We ran r2SCAN molecular dynamics on the recoil ejection of F from the surface of F-covered GaN(0001), θ = 0.75 per top Ga atom (1.05 nm² slab at 0 K, F launched at 6.17 eV along the outward normal from 0.50 Å below the top atom, 2 bonds to substrate Ga, single run) and found that its local moment μ_F (within atomic spheres, t = 6.99 fs) is 0.00 μB, its local moment μ_F (within atomic spheres, t = 14.96 fs) is 0.00 μB, its local moment μ_F (within atomic spheres, t = 22.93 fs) is 0.00 μB, its local moment μ_F (within atomic spheres, t = 34.74 fs) is 0.00 μB and its local moment μ_F (within atomic spheres, t = 49.34 fs) is 0.43 μB.